Simulation summary

Crystal	Space group	System	Method	Remark	Result
pair of neutral S and Y atoms in vacuum	-	lowest electronic state found, relative to the separated-atom limit	scalar-relativistic ωB97M-V	not checked against measurements	potential energy of interaction with the atoms 0.5 Å apart 1203.7 eV; potential energy of interaction with the atoms 0.6 Å apart 684.4 eV; potential energy of interaction with the atoms 0.7 Å apart 425.9 eV; potential energy of interaction with the atoms 0.8 Å apart 278.8 eV; potential energy of interaction with the atoms 0.9 Å apart 184.2 eV; potential energy of interaction with the atoms 1 Å apart 120.7 eV
gaseous V(O)Me2	-	name: dimethyloxovanadium	ωB97X-D3(BJ)	-	zero-point energy 1.969 eV
B4C	Cm	interstitial Si	G0W0@r2SCAN + r2SCAN relaxation energies	a lower state may be missing; an unsure finite-size correction; the host's gap may be too narrow; not converged with the cell's size; not checked against measurements	(+4/+2) CTL above the VBM 0.66 eV
ferroelectric LiTaO3	No. 161	W on the Li site	DD-RSH-CAM	-	d_min(W–O), q = +2 2.09 angstrom; off-center displacement of W (charge state +2) 0.23 angstrom; d_min(W–O), q = +1 2.11 angstrom; off-center displacement of W (charge state +1) 0.41 angstrom; d_min(W–O), q = -1 2.14 angstrom; off-center displacement of W (charge state -1) 0.49 angstrom
SiCl(CH3)3* on Ni(111)	-	-	optB88-vdW//rev-vdW-DF2	the same calculation in rev-vdW-DF2 missed its lab check	adsorption energy, with more negative values meaning stronger binding -0.68 eV; reaction energy of formation from gaseous CH4, SiH4, HCl and H2 -1.06 eV
non-crystalline In-Ga oxide of metal composition In:Ga = 2:1	-	O atom (bonded to 4 In; 3.32 Å from the defect) at an O vacancy holding one H (charge -1; as H on metal; the missing O was bonded to 2 In and 1 Ga; nearest metals In at 1.8 Å, In at 2.2 Å, Ga at 2.9 Å, Ga at 3.2 Å and Ga at 3.2 Å)	HSE06 on r2SCAN geometries	such values missed their lab check; a learned potential made the glass; it may ionize in a larger cell; metals trap two of the electrons, and in HSE06 such forms are almost never as stable as charge +1	¹⁷O quadrupolar coupling constant C_Q -2.02 MHz
Si(001)-2×1 surface with a single subsurface Sb atom beneath the reactive site, otherwise clean	-	reaction Cl* + H* → HCl(g) (recombinative desorption) at neighbouring atoms of two dimers in one row (Si-Cl and Si-H), lateral cell area of 2.36 nm²	transition-state theory on RPBE//r2SCAN+rVV10	r2SCAN+rVV10 missed its lab check on barriers; the products lie above the transition state; the saddle may be that of another motion	log10 of k in 1/s for the activated step at a temperature of 400 °C -3.2; log10 of k in 1/s for the activated step at a temperature of 600 °C 0.7; log10 of k in 1/s for the activated step at a temperature of 800 °C 3.1; log10 of k in 1/s for the activated step at a temperature of 1000 °C 4.8
a-Al2O3 (7.2 OH/nm²)	-	reaction O-H* + MoOF4 → O-MoOF3* + HF at a full inhibitor layer of aniline (bound by aniline + OH* → C6H6N* + H2O; 4.5 per nm²), slab cell with a surface area of 1.11 nm²	r2SCAN+rVV10	not checked against measurements; includes a rearrangement of the surface; one patch of a glass that a learned potential made; other bonds change too; the slab has a lower form	reaction energy including product desorption, relative to the separated reactants -0.23 eV
monoclinic ZrO2	-	defect pair of C on the O site and the H interstitial, charge +1, at a 3-fold site of O, C1 symmetry, local vibrational mode: the 3rd highest of 3, mainly a stretch of O-C	r²SCAN	-	mode kinetic energy fraction on the defect C 0.63; modal KE fraction (O neighbour, 1.50 Å from defect C) 0.31
an isolated pair of neutral I and W atoms	-	lowest electronic state found, spin-unrestricted	scalar-relativistic CCSD(T)	unlike r2SCAN's	net unpaired electron count at an internuclear distance of 1.8 Å 3
*CH3C(CH)OH → *CH2C(CH)OH + *H over Ru(10-15)	-	-	optB88-vdW//rev-vdW-DF2	the same calculation in rev-vdW-DF2 missed its lab check	forward barrier Ea,fwd, referenced to the adsorbed reactant 0.73 eV
splitting of the germanium–oxygen bond of Ge(OH)3-OSi(OH)3, a cluster mimicking the oxide formed from SiGe, by a water molecule in aqueous solution	-	associative mechanism, in pure water, 3 extra water molecules treated explicitly	LC-ωPBE-D3(BJ)/SMD//B3LYP-D4	this method missed its lab check	overall free-energy barrier ΔG‡ (25 °C, largest climb from the reactants or any earlier minimum) 52.8 kJ/mol; log10 of the Eyring rate constant per bond (s⁻¹) in pure water at 25 °C 3.5
the gas-phase reaction SeH(OtBu) → Se + tBuOH	-	-	PBE0-D3(BJ)	-	size of the imaginary frequency along the reaction coordinate at the transition state 1529 cm⁻¹; length of the Se-H bond being cleaved at the first-order saddle point 1.590 angstrom; length of the Se-O bond being cleaved at the first-order saddle point 1.980 angstrom; internuclear distance of the partially formed O-H bond in the activated complex 1.309 angstrom
amorphous Ga2O3	-	Ga atom (neighbours O at 1.94, 1.95, 1.95 and 2.05 Å; H at 1.62 Å; nearest metal Ga at 2.93 Å; 1.62 Å from the defect) at an O vacancy holding one H (charge -1; as H on metal; the missing O was bonded to 3 Ga; nearest metals Ga at 1.6 Å, Ga at 1.9 Å, Ga at 2.4 Å, Ga at 3.2 Å and Ga at 3.5 Å)	r²SCAN	such values missed their lab check; a learned potential made the glass; metals trap two of the electrons, and in HSE06 such forms are almost never as stable as charge +1	gallium-71 quadrupolar coupling C_Q 16.8 MHz; asymmetry parameter η of the electric field gradient tensor 0.61
MoO(C6H6)* dissociation into MoO* and C6H6* on Mo(110)	-	-	rev-vdW-DF2	this method missed its lab check; the saddle has no imaginary mode on a rigid slab	forward barrier Ea,fwd, referenced to the adsorbed reactant 0.62 eV
surface obtained from hydroxylated MgO(111) (13.1 bridging OH per nm²) by 1.1 OH-to-Cl substitutions per nm²	-	reaction OH(surface) + HCl(g) → Cl(surface) + H2O(g), A = 0.92 nm² per surface cell	RPBE//r2SCAN+rVV10	not checked against measurements	mean reaction energy between zero coverage and this coverage -0.29 eV